First-principles data

* InKPI [R3m]: optB88-vdW (remark: doubtful) hole effective mass m_h* harmonically averaged over directions 0.302 m_0
* CaF2 [Fm-3m]: HSE06@PBE computed E_g 9.48 eV; vs measured: band gap 12.6 eV
* V2LaF11 [I4/mcm]: PBE+U a-axis lattice constant 8.807 Å, unit-cell edge length c 10.69 Å
* Co12GdSi6 [R-3m]: PBE+U E_f -0.36 eV atom⁻¹